Formula & Space group & Case & Theory & Result \\
\hline
CaC2-type LaC$_2$ & - & (100) face, 3.9-Å-thick slab & DFT-PBEsol & average nearest-neighbor distance ⟨d$_{NN}$⟩ 1.726 angstrom; vertical distance between the film's topmost and bottommost nuclei 2.017 angstrom; minimum distance between any two atoms 1.300 angstrom \\
CaAsTe$_3$ & R-3 & 2D form, 1L nanosheet & PBE+D3(BJ) & average nearest-neighbor distance ⟨d$_{NN}$⟩ 2.698 angstrom; out-of-plane distance between the outermost atoms 3.875 angstrom; unit-cell parameter a 7.289 angstrom \\